| Crystal | Space group | System | Theory | Remark | Mg impurity formation energy in the Co-rich limit, referenced to bulk Mg [eV] | Mg impurity formation energy in the Si-rich limit, referenced to bulk Mg [eV] |
|---|---|---|---|---|---|---|
| CoSi2 | Fm-3m, no. 225 | Mg atom occupying a Si lattice site, rich limits from the elemental reference phases or the onset of spontaneous vacancy formation, neglecting secondary compound phases | RPBE on r2SCAN geometries | not checked against measurements | 0.74 | 1.36 |